DFT results

compound	space group	case	measured	theory	result
GaAuNCl	No. 160	-	-	PBEsol	volume 15 Å3/atom
TiLaO₃	No. 156	keeping the LaScO₃ lattice	unstrained TiLaO3 (phase not stated): saturation moment per atom = 0.0014 μB (polycrystal, 4.2 K, weak ferromagnet, approximate value)	PBEsol	net spin moment 0.2 μB per atom
Mg₄S₃Te	No. 6	-	-	PW91	hole effective mass (harmonic mean over directions) 0.671 m_0
InScN₂	No. 166	-	-	WC	G_Hill 112.3 GPa; Hill-averaged Young's modulus 282.2 GPa; elastic constant C11 381.2 GPa; elastic constant C12 111.0 GPa; elastic constant C13 99.37 GPa
antifluorite Na₂S	-	-	-	r2SCAN	energy relative to the P63/mmc phase -95.83 meV atom⁻¹
CsCl-type CuTi	-	-	-	EAM (force field)	energy relative to the P6̄m2 phase -66.83 meV atom⁻¹
Nb₅P₆	No. 193	-	-	PET-OMat-S (machine-learned potential)	G_Hill 54.35 GPa; Hill-averaged Young's modulus 140.9 GPa; elastic constant C11 172.5 GPa; elastic constant C12 79.36 GPa; elastic constant C13 92.16 GPa; elastic constant C33 168.2 GPa
L21 InAu₂Lu	-	-	-	PW91	D(E) averaged from about 0.2 eV below to about 0.2 eV above E_F 0.420 states/eV per atom; average v_F 9.032 10⁵ m/s
Zn₂LiNa₃S₄	No. 44	uniaxially strained by +0.8% along [100]	-	PBE	elastic strain energy 0.317 meV atom⁻¹; σ_uniaxial (tensile > 0) 0.595 GPa
2H graphite (C)	-	biaxially strained by +0.5% in the (0001) plane	-	r2SCAN+rVV10	elastic strain energy 1.631 meV atom⁻¹; mean biaxial stress (tension positive) 6.289 GPa
WMoSe3Te	P3m1	-1% biaxial strain in the (0001) plane	-	PBE+D3(BJ)	out-of-plane strain normal to (0001) 0.406 %
Zn₅Pt₃	No. 25	biaxially strained by -0.75% in the (001) plane	-	MACE-MPA-0 (machine-learned potential)	elastic strain energy 0.925 meV atom⁻¹; mean biaxial stress (tension positive) -1.352 GPa